DFT results

| formula | case | method | remark | result |
|---|---|---|---|---|
| •N≡Si2Ga dangling bond with an added H, near the interface of Si₃N₄ on polar-face GaN | 1.4 Å into the amorphous Si3N4 from interface 1, the Ga face, (0001), of GaN against Si3N4 | DFT (r2SCAN) | one site in one model; a lower structure may be missing; not checked against measurements | BE w.r.t. free H atom (positive = bound, midgap EF in GaN) 3.66 eV; energy gain on capture of a neutral H atom from vacuum (Fermi level at the GaN conduction-band minimum, positive if exothermic) 2.48 eV |
| a Si vacancy with added H near the interface of SiO2 on Si(001) (model 3) | 3.4 Å into the Si from interface 1 | DFT (r2SCAN) | one site in one model; includes a wider rearrangement of the stack; its rebonding leaves an atom further out short of a bond; not checked against measurements | detachment energy of hydrogen as a free atom, with the charge state staying at -1 3.13 eV; E_bind (isolated H atom reference, EF = E_CBM(Si), > 0 if bound) 3.13 eV |